We ran r2SCAN on tetragonal K2RuO2 (P-42m, No. 111) and found that its E_form is -1.18 eV per atom.

We ran r2SCAN+rVV10 on tetragonal Zr2Pb (I4/mmm, No. 139) and found that its E_form is -0.31 eV per atom.

When triclinic Ga19Ru4O15 (P-1, No. 2) (non-spin-polarized) is calculated with r2SCAN, the E_form is -1.44 eV per atom.

We ran r2SCAN+rVV10 on Mn2GeTaSe6 (P3) and found that its E_form is -0.69 eV per atom.

We ran r2SCAN+rVV10 on monoclinic AuCrSnTe5 (Pm, No. 6) and found that its E_form is -0.22 eV per atom.

When monoclinic LaSc3InN5 (Cm, No. 8) is calculated with r2SCAN, the E_form is -1.49 eV per atom.

We ran r2SCAN on Cu4O (C2/m) and found that its E_form is -0.27 eV per atom.

When tetragonal NbPt3Si (P4/mmm, No. 123) is calculated with r2SCAN, the E_form is -0.76 eV per atom.

We ran r2SCAN on Pa3C4 (I-43d) and found that its E_form is -0.17 eV per atom.

We ran r2SCAN+U on triclinic Cu3O2(O2) (P-1, No. 2) and found that its E_form is -0.59 eV per atom.

When orthorhombic Ti4C (Pmn21, No. 31) is calculated with r2SCAN, the E_form is -0.41 eV per atom.

We ran r2SCAN+rVV10 on tetragonal CsNa2SbSe4 (I-42m, No. 121) and found that its E_form is -0.94 eV per atom.

We ran r2SCAN+rVV10 on monoclinic AuIrSe4 (P2/m, No. 10) (non-spin-polarized) and found that its E_form is -0.29 eV per atom.

When rhombohedral SrSi9 (R-3m, No. 166) is calculated with r2SCAN, the E_form is -0.11 eV per atom.

We ran r2SCAN on tetragonal FeGa2Al (P-421m, No. 113) and found that its E_form is -0.15 eV per atom.

When hexagonal CoC (P63/mmc, No. 194) is calculated with r2SCAN+rVV10, the E_form is 0.60 eV per atom.